Formula	Case	Theory	Remark	log10 of the upper limit to the rate constant in s⁻¹ at 300 °C in 100 Pa of N$_2$
the gas-phase reaction Al(CH3CH(CH3)O)Cl2 → Al(CH3CHO)Cl2 + CH3	-	a collision-limit estimate on r²SCAN-D4//PBE0-D3(BJ) with Lindemann falloff	not checked against measurements	-10.1
gas-phase reaction cyclo[C(CH2CH3)CH2CH2CH2CH] → cyclo[C(CH2)CH2CH2CH2CH] + CH3	-	a collision-limit estimate on r²SCAN-D4//PBE0-D3(BJ) with Lindemann falloff	not checked against measurements	-5.9
the gas-phase reaction HiPr-amd → CH3CH(CH3)NHC(CH3)N + CH3CHCH3	HiPr-amd: N,N'-diisopropylacetamidine	a collision-limit estimate on CCSD(T)//PBE0-D3(BJ) with Lindemann falloff	not checked against measurements	-8.8
gas-phase reaction RhCp(CO)2 → RhCp(CO) + CO	-	a collision-limit estimate on ωB97M(2)//PBE0-D3(BJ) with Lindemann falloff	not checked against measurements; a ground state's spin is unsure	-3.4
the gas-phase reaction cyclo[C(CHCH2)CHCHCHCHCH] → cyclo[C(CHCH)CHCHCHCHCH] + H	-	a collision-limit estimate on PBE0-D3(BJ) with Lindemann falloff	not checked against measurements	-24.1
gas-phase reaction SiH3N(CH3)2 → SiH3NCH3 + CH3	-	a collision-limit estimate on ωB97M-V//PBE0-D3(BJ) with Lindemann falloff	not checked against measurements	-13.0
gas-phase reaction AlH(CH3)Br → Al(CH3)Br + H	-	a collision-limit estimate on ωB97M-V//PBE0-D3(BJ) with Lindemann falloff	not checked against measurements	-16.0
the gas-phase reaction WI3 → WI2 + I	-	a collision-limit estimate on r²SCAN-D4//PBE0-D3(BJ) with Lindemann falloff	not checked against measurements	-13.5
gas-phase reaction HCl → Cl + H	-	a collision-limit estimate on ωB97M(2)//PBE0-D3(BJ) with Lindemann falloff	not checked against measurements	-31.8
gas-phase reaction BH2I → BHI + H	-	a collision-limit estimate on PBE0-D3(BJ) with Lindemann falloff	not checked against measurements	-25.9
gas-phase reaction cyclo[CH2CH2CH2CHCH] → cyclo[CH2CH2CHCHCH] + H	-	a collision-limit estimate on r²SCAN-D4//PBE0-D3(BJ) with Lindemann falloff	not checked against measurements	-12.5
gas-phase reaction Nb((CH3)3CN)(N(CH3)2)3 → Nb(N(CH3)2)3 + (CH3)3CN	-	a collision-limit estimate on r²SCAN-D4//PBE0-D3(BJ) with Lindemann falloff	not checked against measurements; a species has a lower, rearranged form	-27.3
gas-phase reaction CH3C(O)CHCO → OCCHCO + CH3	-	a collision-limit estimate on PBE0-D3(BJ) with Lindemann falloff	not checked against measurements	-12.5
gas-phase reaction SiH2Cl2 → SiH2Cl + Cl	-	a collision-limit estimate on r²SCAN-D4//PBE0-D3(BJ) with Lindemann falloff	not checked against measurements	-25.8
gas-phase reaction MoO2Cl → MoOCl + O	-	a collision-limit estimate on CCSD(T)//PBE0-D3(BJ) with Lindemann falloff	not checked against measurements	-40.8
gas-phase reaction cyclo[C(CH2)CHCHCHCH] → cyclo[C(CH2)CHCCHCH] + H	-	a collision-limit estimate on ωB97M(2)//PBE0-D3(BJ) with Lindemann falloff	not checked against measurements	-27.4
gas-phase reaction BH2N(C(CH3)(NCH3))(CH3) → BHN(C(CH3)(NCH3))(CH3) + H	-	a collision-limit estimate on ωB97M(2)//PBE0-D3(BJ) with Lindemann falloff	not checked against measurements	-16.2
gas-phase reaction Rh(Me-amd)(CO)2 → Rh(Me-amd)(CO) + CO	Me-amd: N,N'-dimethylacetamidinate	a collision-limit estimate on CCSD(T)//PBE0-D3(BJ) with Lindemann falloff	not checked against measurements	-1.4
gas-phase reaction Zr(CH3O)(MeCp)2(CH3) → Zr(CH3O)(MeCp)2 + CH3	-	a collision-limit estimate on PBE0-D3(BJ) with Lindemann falloff	not checked against measurements	-2.6
gas-phase reaction Al(hfac)(CH3)2 → Al(hfac)(CH3) + CH3	hfac: hexafluoroacetylacetonate	a collision-limit estimate on CCSD(T)//PBE0-D3(BJ) with Lindemann falloff	not checked against measurements	-4.5
gas-phase reaction SiCl3OC(CH3)(CHC(CH3)(O)) → SiCl3OC(CH3)(CHC(CH2)(O)) + H	-	a collision-limit estimate on ωB97M(2)//PBE0-D3(BJ) with Lindemann falloff	not checked against measurements	-19.0
gas-phase reaction Al(CH2CHCH2)(CH3)2 → AlH(CH3)2 + CH2CCH2	-	transition-state theory on r²SCAN-D4//PBE0-D3(BJ) with Lindemann falloff	the same calculation in ωB97M-V missed its lab check on main-group rates; the saddle lies below the separated products; a bond opens before this saddle, over an unknown barrier	-3.0
the gas-phase reaction SiCl2F2 → SiClF2 + Cl	-	a collision-limit estimate on ωB97M-V//PBE0-D3(BJ) with Lindemann falloff	not checked against measurements	-27.7
gas-phase reaction AlH2(CH3) → AlH2 + CH3	-	a collision-limit estimate on PBE0-D3(BJ) with Lindemann falloff	not checked against measurements	-13.6